{"formula": "single Cl-for-O substitution in an amorphous oxide with cation composition In:Ga:Zn = 1:4:1", "case": "at an O site with original Ga–O bond lengths of 1.90, 1.90 and 1.92 Å, EF at the CBM, referenced to ½Cl₂ and ½O₂", "xc": "DD-PBE0", "remark": "a learned potential made the glass; not checked against measurements; one site in one model; may include the glass's own relaxation; includes a lasting rearrangement of the glass", "formation energy (charge +1) [eV]": 3.18, "formation energy (charge -1) [eV]": 2.78}
{"formula": "interstitial H near the interface of SiO₂ on Si₀.₇₅Ge₀.₂₅(110) strained to Si", "case": "0.6 Å into the Si0.75Ge0.25 from interface 2, bonded to 1 O at charge +1, bonded to 1 Si at charge -1", "xc": "hybrid DFT (HSE06)", "remark": "one site in one model", "net spin moment (charge state 0) [μB]": 1, "length of the H atom's shortest bond, to Si (charge state 0) [Å]": 1.497, "intrinsic atomic orbital (IAO) charge of the H atom (charge state 0) [e]": -0.11, "largest Hirshfeld spin of one atom, on Si (charge state 0) [μB]": 0.41}
{"formula": "formation of [Zr(C₂H₅NO₂)(OH)₂(H₂O)₄]²⁺ from [Zr(OH)₂(H₂O)₆]²⁺ and C₂H₅NO₂ with release of 2 H₂O in aqueous solution", "case": "ligand, in any protonation state: glycinate", "xc": "PBE0-D3(BJ)/SMD//B3LYP-D4 with 12 explicit outer waters", "remark": "not checked against measurements, and ωB97M-V/SMD's mean absolute error on binding constants is 1.8 log units", "log10 of the equilibrium constant at 25 °C": 1.2}
{"formula": "Si(100)-(2×1), with one Cl on each dimer atom", "case": "etch step (*Ge)(*Si)SiCl2 → the surface without it + SiCl2(g) (SiCl2 leaving; once the site has reacted with 1 Cl2; Ge in place of one of the site's Si neighbours), 1.18 nm² cell", "xc": "RPBE//r2SCAN+rVV10", "remark": "r2SCAN+rVV10 missed its lab check on desorption; includes the strain of a crowded layer", "reaction energy (to the separated products) [eV]": -0.43}